At the rev-vdW-DF2 level, N₂ adsorbed on the Ru(0001) surface precovered with 4.9 × 10^14 C₂H₅/cm² (1.02 nm² cell) (remark: the layer has a lower arrangement that the search missed; the search may have missed a lower arrangement of the layer) shows a total net Bader charge summed over the adsorbate atoms of -0.36 e, a Δφ on adsorption of 0.19 eV and a maximum harmonic vibrational wavenumber of the adsorbate of 2040 1/cm.